First-principles data

[r2SCAN] Sc₆AsS₃ (P2₁/m): bulk elastic modulus = 88 GPa
[r2SCAN] KGa(SeO₃)₂ (Pnma): bulk elastic modulus = 45 GPa
[r2SCAN] Mn₈Sn₂B₃ (Pmmn): bulk elastic modulus = 109 GPa
[r2SCAN] Sr₂Au₂Sn (Immm): bulk elastic modulus = 53 GPa
[r2SCAN+rVV10] RbYTe2 (P63/mmc): bulk elastic modulus = 32 GPa
[r2SCAN] Mn₃N (Amm2): bulk elastic modulus = 102 GPa
[r2SCAN] La₁₀Ge₃Sb₃ (P6̄2m): bulk elastic modulus = 52 GPa
[r2SCAN] P3TeO9 (Cc): bulk elastic modulus = 29 GPa
[r2SCAN] Sc₂ZrS₃ (P6₃/mmc): bulk elastic modulus = 116 GPa
[r2SCAN] gamma-PbGe₄O₉: bulk elastic modulus = 119 GPa
[r2SCAN] ScCu₄Zn₂ (I4/mmm): bulk elastic modulus = 124 GPa
[r2SCAN] SrSn (Cmcm): bulk elastic modulus = 36 GPa
[r2SCAN] Ni₈Ge₂B₃ (Pmmn): bulk elastic modulus = 217 GPa
[r2SCAN] Zr3TiPd2 (P4mm): bulk elastic modulus = 134 GPa
[r2SCAN] Ca₂MgCu₂ (Immm): bulk elastic modulus = 42 GPa
[r2SCAN] cubic Ca2Sn (Fm-3m): bulk elastic modulus = 33 GPa